Computed values

| Compound | Space group | Functional | Magnetic moment per atom [μB per atom] |
|---|---|---|---|
| monoclinic Na2NpHfS4 | P2/m, monoclinic | r2SCAN | 0.00 |